crystal & symmetry & method & computed band gap [eV] \\
\hline
Ga$_{2}$O & P6$_{3}$mc & DFT-HSE06 & 0.00 \\